Within DFT (LDA), Mg2 S4 Sn1 (space group P-3m1) is found to have an enthalpy of formation of -1.09 eV/atom. cadmium metastannate (space group R32) was studied in DFT (r2SCAN) (remark: doubtful: it includes the strain energy of another functional's geometry), where its enthalpy of formation equals -1.62 eV/atom.